1. the reaction 2 Ni(CH2CHCH2)Cp(g) + SiCl4(g) + 4 H2(g) → Ni2Si(s) + 2 CpH(g) + 2 CH3CHCH2(g) + 4 HCl(g): RPBE//rev-vdW-DF2 (remark: this method missed its lab check, putting depositions too far uphill) reaction energy (electronic) -0.99 eV, thermodynamic driving force as ΔG of reaction at 200 °C, each gas at 1 bar -1.88 eV, thermodynamic driving force as ΔG of reaction at 300 °C, each gas at 1 bar -2.13 eV, thermodynamic driving force as ΔG of reaction at 400 °C, each gas at 1 bar -2.37 eV
2. vacancy-compensated Gd-doped Pca2₁ Hf0.5Zr0.5O2, Gd on 12.5% of cation sites and vacancies on 3.12% of O sites, unstressed, one Hf14Zr14Gd4O62 SQS, uniform polarization inversion, SA-type oxygen displacement across the cation planes, Pbcm structure on the path: r2SCAN (remark: the same calculation in r2SCAN+rVV10 missed its lab check; real films switch at far lower fields) intrinsic coercive field from max. dE/dP along the path, forward switching 21.4 MV/cm, intrinsic coercive field for backward switching, from the steepest slope of the energy path 30.4 MV/cm
3. Pt (Fm-3m, cubic), interstitial hydrogen atom, P_H2 = 1 bar, solid solution only, compounds not considered: PBEsol on rescaled r²SCAN geometries (remark: run without spin, though r2SCAN would give the crystal moments) log₁₀ solubility of H (H/host atomic ratio) at 100 °C -8.3, log₁₀ solubility of H (H/host atomic ratio) at 400 °C -5.6, log₁₀ solubility of H (H/host atomic ratio) at 800 °C -4.4
4. thermal ALD of CuAl2 on Al-terminated θ-CuAl2(001) from Cu(P(CH3)3)Cp, then Al(N(CH3)2)3, then H2, doses: 10 Pa for 2 s then 100 Pa for 10 s then 100 Pa for 10 s, with 5 s purges: a mean-field microkinetic model on rev-vdW-DF2 (worse than guessing on published processes) (remark: this model missed its lab check; the precursor already loosens a ligand as it lands; the model has no sink for the precursor's carbon, so any that stays limits growth; saturation is unsure, as dense layers rebuild the surface; self-limited growth, off the film's composition, with solid C favoured; the cycles swing, perhaps falsely, and their mean is taken) net Al deposition per ALD cycle at 200 °C 1.0 atoms/nm², net Cu deposition per ALD cycle at 200 °C 1.5 atoms/nm²
5. Mo(110), with half a layer of O in threefold hollows (2×1), C atom (bonded to 2 C and S) of intact adsorbed PhSH, coverage 0.89 per nm²: r²SCAN on r²SCAN+rVV10 geometries ground-state Bader charge of C -0.26 e, Bader charge on C in the core-hole state, including the charge of the hole -1.25 e, increase in the adsorbate's Bader electron population with the core hole (an overestimate of the charge transfer) 0.66
6. anatase TiO2 (101) (bulk I41/amd, free-standing slab, 4 cation layers), 2×1 supercell, 2 H2O adsorbed on each surface per 39 Å² cell: one-shot HSE06 on r²SCAN+rVV10 orbitals and geometries (remark: the same calculation in r2SCAN+rVV10 missed its lab check) surface energy σ (mean of both faces, relative to the crystal and free H2O at 0 K) 0.01 J/m^2, E_ads per H2O on the clean slab (negative if exothermic) -0.677 eV
7. indium gallium zinc oxide InGaZnO4 (P2/m, monoclinic), interstitial fluorine atom adjacent to silicon on the gallium site, Ga and Zn ordered in rows, charge +1, spin 1/2, about C1 symmetry, nucleus: Ga with 5 O at 1.87 to 2.13 Å, 3.58 Å from the atom with the most spin: HSE06 (remark: a lower, rearranged state exists; the isotropic part lacks core polarization) smallest-magnitude principal value of the ⁶⁹Ga hyperfine tensor -23.0 MHz, intermediate-magnitude principal value of the ⁶⁹Ga hyperfine tensor -32.2 MHz, ⁶⁹Ga principal hyperfine coupling constant (largest in magnitude) -33.2 MHz
8. gas-phase abstraction reaction of H atoms with TaBr5 to give TaBr4 and HBr: PBE0-D3(BJ)//ωB97X-D3(BJ) (remark: the same calculation in ωB97M-V missed its lab check on activation energies; strong spin-orbit coupling is left out) activation enthalpy at 298 K relative to the separated reactants on the doublet surface -2.2 kJ mol⁻¹